Zn2ZrO4 (space group C2/m, no. 12)
functional: r²SCAN
lattice thermal conductivity along the most conductive direction at 300 K (BTE, r2SCAN): 13.58 W m⁻¹ K⁻¹

ZnGeAsP (space group Cc, no. 9), temperature: 300
functional: r²SCAN
lattice thermal conductivity along the most conductive direction at 300 K (BTE, r2SCAN): 23.53 W m⁻¹ K⁻¹
mean κ_lat at 300 K with no phonon–isotope scattering (r2SCAN phonon BTE): 23.20 W m⁻¹ K⁻¹
Γ_4ph/Γ_total of heat-carrying phonons (r2SCAN, 300 K): 7 %
phonon mean-free-path at a normalised accumulated thermal conductivity of 0.5 at 300 K (Peierls–Boltzmann equation, r²SCAN): 247.7 nm
BTE-calculated LTC along the a axis at 300 K using r2SCAN: 22.46 W m⁻¹ K⁻¹
b-axis κl at T = 300 K obtained by solving the BTE with the r²SCAN functional: 20.89 W m⁻¹ K⁻¹

AgZn2InTe4 (space group I-42m, no. 121)
functional: r²SCAN
lattice thermal conductivity along the most conductive direction at 300 K (BTE, r2SCAN): 3.85 W m⁻¹ K⁻¹

CdZnSe2 (space group P-4m2, no. 115)
functional: r2SCAN+rVV10
lattice thermal conductivity along the most conductive direction at 300 K (BTE, r2SCAN): 6.92 W m⁻¹ K⁻¹

Sr3In2P4 (space group Pnnm)
functional: r²SCAN
lattice thermal conductivity along the most conductive direction at 300 K (BTE, r2SCAN): 4.51 W m⁻¹ K⁻¹

Mg4ZnO5 (space group I4/m), temperature: 300
functional: r²SCAN
lattice thermal conductivity along the most conductive direction at 300 K (BTE, r2SCAN): 18.69 W m⁻¹ K⁻¹
mean κ_lat at 300 K with no phonon–isotope scattering (r2SCAN phonon BTE): 19.30 W m⁻¹ K⁻¹
fractional four-phonon contribution to the inverse lifetime of heat-carrying phonons at 300 K from Boltzmann transport theory at the r2SCAN level: 7.0 %
phonon mean-free-path at a normalised accumulated thermal conductivity of 0.5 at 300 K (Peierls–Boltzmann equation, r²SCAN): 109.7 nm
BTE-calculated LTC along the a axis at 300 K using r2SCAN: 18.69 W m⁻¹ K⁻¹
b-axis κl at T = 300 K obtained by solving the BTE with the r²SCAN functional: 18.69 W m⁻¹ K⁻¹

KLiS (space group P6_3/mmc, no. 194)
functional: r²SCAN
lattice thermal conductivity along the most conductive direction at 300 K (BTE, r2SCAN): 4.41 W m⁻¹ K⁻¹

Cd3SeS2 (space group Fdd2)
functional: r2SCAN+rVV10
lattice thermal conductivity along the most conductive direction at 300 K (BTE, r2SCAN): 4.43 W m⁻¹ K⁻¹

half-Heusler ZrNiSn (space group F-43m)
functional: r2SCAN+rVV10
lattice thermal conductivity along the most conductive direction at 300 K (BTE, r2SCAN): 18.45 W m⁻¹ K⁻¹
isotope effect P = κ_pure/κ_nat − 1 on the lattice thermal conductivity at 300 K in vdW-corrected r2SCAN: 11.34 %

ilmenite-type LiAsO3
functional: r2SCAN+rVV10
lattice thermal conductivity along the most conductive direction at 300 K (BTE, r2SCAN): 29.38 W m⁻¹ K⁻¹

BaSr2AlO4F (space group I4/mcm, no. 140)
functional: r²SCAN
lattice thermal conductivity along the most conductive direction at 300 K (BTE, r2SCAN): 3.51 W m⁻¹ K⁻¹
mean κ_lat at 300 K with no phonon–isotope scattering (r2SCAN phonon BTE): 3.46 W m⁻¹ K⁻¹
fractional four-phonon contribution to the inverse lifetime of heat-carrying phonons at 300 K from Boltzmann transport theory at the r2SCAN level: 9.0 %
phonon mean-free-path at a normalised accumulated thermal conductivity of 0.5 at 300 K (Peierls–Boltzmann equation, r²SCAN): 15.4 nm
BTE-calculated LTC along the a axis at 300 K using r2SCAN: 3.42 W m⁻¹ K⁻¹
b-axis κl at T = 300 K obtained by solving the BTE with the r²SCAN functional: 3.42 W m⁻¹ K⁻¹

AlSiCN (space group Pmn21), temperature: 300
functional: r²SCAN
lattice thermal conductivity along the most conductive direction at 300 K (BTE, r2SCAN): 294.06 W m⁻¹ K⁻¹
mean κ_lat at 300 K with no phonon–isotope scattering (r2SCAN phonon BTE): 262.03 W m⁻¹ K⁻¹
fractional four-phonon contribution to the inverse lifetime of heat-carrying phonons at 300 K from Boltzmann transport theory at the r2SCAN level: 1.6 %
phonon mean-free-path at a normalised accumulated thermal conductivity of 0.5 at 300 K (Peierls–Boltzmann equation, r²SCAN): 442.6 nm
BTE-calculated LTC along the a axis at 300 K using r2SCAN: 294.06 W m⁻¹ K⁻¹
b-axis κl at T = 300 K obtained by solving the BTE with the r²SCAN functional: 237.53 W m⁻¹ K⁻¹